Computed values

A neutral palladium vacancy defect (site 1 of 2) in Ti₂WPd₃Ge₃ [Amm2] (cell size N_atoms = 36) was studied in HSE06 hybrid DFT, where its average DOS within approximately ±0.4 eV of the Fermi level equals 0.472 states/eV per atom. Within r²SCAN+rVV10, the ordered Sc₀.₅Al₀.₅N(001) surface [P4/nmm] (thickness t = 8.4 Å) is found to have an electron affinity (EA) of 2.02 eV. the AuAl(100) surface [Pnma] (thickness t = 15.5 Å) was studied in HSE06 hybrid DFT, where its WF equals 4.31 eV. Cr₂C [R3̄m] was studied in GGA-PBEsol, where its length of lattice vector a equals 2.759 Å, its c-axis lattice parameter equals 12.97 Å, its density ρ equals 6.758 g/cm^3, its nearest-neighbor distance averaged over all atoms equals 1.936 Å and its minimum nearest-neighbour distance equals 1.936 Å. Zr₄GaB [P4/mcc] was studied in HSE06 hybrid DFT, where its average DOS within approximately ±0.4 eV of the Fermi level equals 0.780 states/eV per atom. Zirconium substituting for titanium in ordered Hf₀.₇₅Ti₀.₂₅C [C2/m] (1 of 6 replaced) was studied in GGA-PBEsol, where its substitution energy E_sub equals -0.07 eV. Within mBEEF, platinum substituting for magnesium in bridgmanite (MgSiO₃) (1 of 8 replaced) (remark: doubtful: it includes the strain energy of another functional's geometry) is found to have a substitution energy E_sub of 9.90 eV. Within r²SCAN+rVV10, a neutral Bi vacancy in Ag2In3Bi [Fmm2] (36-atom cell) is found to have an average DOS within approximately ±0.4 eV of the Fermi level of 0.379 states/eV per atom.